Na$_2$LiTlTe$_3$ (P4/mmm, #123) by DFT (PBE) → shear modulus (VRH average) 6.78 GPa, Hill-averaged Young's modulus 18.51 GPa, frequency of the highest optical mode at Γ in the computed cell 188.8 cm⁻¹
TiO$_2$(001) slab (Pnma, #62), film thickness 4.5 Å by PBEsol+U → electron affinity (EA) 3.4 eV; vs observed: TiO2 (rutile, P42/mnm): electron affinity = 3.9 eV (approximate)